Calculated properties

[r2SCAN+rVV10] hydroxylated (101) face of α-cristobalite SiO2 with 4.9 OH nm⁻² present as single silanols, band of the Si-O stretch of OH bonded to Si (one mode per cell) at the reacting site after the step O-HfCl3* + MeOH → O-HfCl2(OMe)* + HCl (earlier: HfCl4 binds at O-H and loses Cl as HCl), 1.6 nm² cell (remark: the product may have lower forms): mean length of the stretching bonds = 1.614 Å, Cartesian force constant between the bond's two atoms (along the bond) = 28.4 eV/Å²